HfNb₃O₃Se₅ (Pmm2); DFT-PBEsol; calculated density: 6.433 g/cm3; average nearest-neighbour interatomic distance: 2.204 angstrom; length of lattice vector a: 3.339 angstrom; cell length b: 8.932 angstrom; c: 7.792 angstrom; average Nb-site bond length (first coordination sphere): 1.952 angstrom
spinel MnO₄Rh₂, -2.4% biaxial strain in the (001) plane; DFT-PBEsol; calculated density: 7.055 g/cm3; average nearest-neighbour interatomic distance: 2.009 angstrom; smallest first-neighbour distance of rhodium: 2.033 angstrom; maximum first-shell bond length around rhodium: 2.046 angstrom; ε⊥ (normal to the (001) plane): 3.054 %
Mg2TlAlI8 (Cmmm); DFT-PBEsol; calculated density: 4.888 g/cm3; average nearest-neighbour interatomic distance: 2.864 angstrom; length of lattice vector a: 9.689 angstrom; cell length b: 10.09 angstrom; c: 9.000 angstrom; average distance from the Al site to its 6 nearest neighbors: 2.798 angstrom
vacancy-ordered double perovskite Cs2SnBr6 (Fm-3m); DFT-PBEsol; calculated density: 4.547 g/cm3; average nearest-neighbour interatomic distance: 2.890 angstrom; length of lattice vector a: 10.81 angstrom; average Br-site bond length (first coordination sphere): 2.624 angstrom; vs experiment: a = 10.79 Å (J1_1 (K2PtCl6 type), diffraction)
Co₂O₄Si (I-42m); DFT (LDA); calculated density: 4.304 g/cm3; average nearest-neighbour interatomic distance: 1.715 angstrom; length of lattice vector a: 4.532 angstrom; c: 7.888 angstrom; average distance from the Co site to its 4 nearest neighbors: 1.913 angstrom; vs experiment: Co2O4Si (Pnma): density = 4.68 g/cm³
ordered In₀.₂₅Al₀.₇₅N (P3m1); DFT-PBE; calculated density: 4.391 g/cm3; average nearest-neighbour interatomic distance: 1.925 angstrom; length of lattice vector a: 3.229 angstrom; c: 10.55 angstrom; average distance from the In site to its 4 nearest neighbors: 2.116 angstrom
alpha-quartz GeO2 (P3121); DFT-PBE; calculated density: 4.021 g/cm3; average nearest-neighbour interatomic distance: 1.780 angstrom; length of lattice vector a: 5.086 angstrom; c: 5.787 angstrom; shortest distance between germanium and a neighbouring atom: 1.780 angstrom; vs experiment: density = 4.23 g/cm³ (trigonal, C8 type), a = 4.984, c = 5.648 Å (α-quartz type)
quartz-type GaO₄P; DFT (LDA); calculated density: 3.703 g/cm3; average nearest-neighbour interatomic distance: 1.580 angstrom; length of lattice vector a: 4.831 angstrom; c: 10.96 angstrom; average distance from the Ga site to its 4 nearest neighbors: 1.812 angstrom; vs experiment: density = 3.57 g/cm³ (α-quartz homeotype, single crystal, 298 K), a = 4.92 Å (powder, X-ray diffraction)
O₃ScY (R-3c); DFT-r2SCAN; calculated density: 4.822 g/cm3; average nearest-neighbour interatomic distance: 2.106 angstrom; length of lattice vector a: 5.647 angstrom; c: 13.61 angstrom; shortest distance between scandium and a neighbouring atom: 2.086 angstrom; vs experiment: O3ScY (perovskite, Pnma): density = 4.931 g/cm³ (from unit-cell volume)
BiIn (P6₃/mmc); DFT-PBEsol; calculated density: 8.973 g/cm3; average nearest-neighbour interatomic distance: 3.124 angstrom; length of lattice vector a: 4.163 angstrom; c: 7.986 angstrom; shortest distance between bismuth and a neighbouring atom: 3.124 angstrom
cubic perovskite AlLaO₃, -2% biaxial strain in the (001) plane; DFT-PBE; calculated density: 6.572 g/cm3; average nearest-neighbour interatomic distance: 2.036 angstrom; smallest first-neighbour distance of oxygen: 1.868 angstrom; maximum first-shell bond length around oxygen: 1.936 angstrom; ε⊥ (normal to the (001) plane): 1.562 %; vs experiment: unstrained AlLaO3 (rhombohedral perovskite, R-3c): density = 6.51 g/cm³
AlIn₄N₃Sb₂ (R3m); DFT-PBE; calculated density: 6.317 g/cm3; average nearest-neighbour interatomic distance: 2.354 angstrom; length of lattice vector a: 3.355 angstrom; c: 62.42 angstrom; average distance from the Sb site to its 4 nearest neighbors: 3.269 angstrom
ordered Cd₀.₅Zn₀.₅Te (P3m1); DFT-r2SCAN; calculated density: 5.633 g/cm3; average nearest-neighbour interatomic distance: 2.713 angstrom; length of lattice vector a: 4.470 angstrom; c: 29.51 angstrom; average distance from the Te site to its 4 nearest neighbors: 2.749 angstrom
PdPtSbCd (P3m1); DFT-PBE; calculated density: 10.70 g/cm3; average nearest-neighbour interatomic distance: 2.745 angstrom; length of lattice vector a: 4.146 angstrom; c: 5.583 angstrom; average distance from the Cd site to its 6 nearest neighbors: 2.783 angstrom
I₆NaSn₂Tl (P4/mmm); DFT-PBEsol; calculated density: 4.489 g/cm3; average nearest-neighbour interatomic distance: 3.287 angstrom; length of lattice vector a: 6.092 angstrom; c: 12.22 angstrom; average distance from the Sn site to its 6 nearest neighbors: 3.052 angstrom
Br₅Cs₃Mn (I4/mcm); DFT-r2SCAN; calculated density: 3.902 g/cm3; average nearest-neighbour interatomic distance: 3.015 angstrom; length of lattice vector a: 9.660 angstrom; c: 15.56 angstrom; average distance from the Mn site to its 4 nearest neighbors: 2.488 angstrom; vs experiment: density = 3.95 g/cm³ (Cs3CoCl5 type, X-ray density, X-ray powder diffraction), a = 9.596, c = 15.57 Å (Cs3CoCl5 type, powder, X-ray diffraction)